compound, space group, case, method, remark, Ir local moment for q = 0 (PAW sphere) [Bohr magnetons]
wurtzite CdS, P63mc, Ir on Cd's site, r2SCAN+rVV10, the spin is unsure, 1.78